DFT results

## CaSc2Au3 (P4/mmm), (103) surface
r²SCAN results
electron work function: 3.42 eV

## Hf1 N4 Ti4 (I4/m), (001) surface plane
r²SCAN+rVV10 results
electron work function: 2.89 eV

## Al1 Au1 Ti1 (P6_3/mmc), (10-12) surface plane
r²SCAN results
electron work function: 4.24 eV

## Al1 Ir3 Pr2 (P6_3/mmc), (10-11) surface plane
r²SCAN results
electron work function: 2.93 eV

## Se4 Zr5 (I4/m), (110) surface plane
r²SCAN results
electron work function: 3.42 eV

## Cu1 Ga5 Rh6 (Cmmm), (132) surface plane
r²SCAN results
electron work function: 4.78 eV

## La1 O1 Sn1 (P4/nmm), (102) surface plane
r²SCAN+rVV10 results
electron work function: 2.99 eV

## Ba5 I2 Tl2 (Cmce), (401) surface plane
r²SCAN+rVV10 results
electron work function: 2.36 eV

## O6 Rh2 W1 (P4_2/mnm), (110) surface plane
r²SCAN results
electron work function: 5.88 eV

## Dy1 Sc1 Te1 (P4/nmm), (111) surface plane
r²SCAN results
electron work function: 3.02 eV

## Se3 Ta2 (P2_1/m), (10-1) surface plane
r²SCAN+rVV10 results
electron work function: 4.61 eV

## B1 Ni1 Rh2 Y1 (P4/mmm), (221) surface plane, non-spin-polarized
r²SCAN results
electron work function: 3.90 eV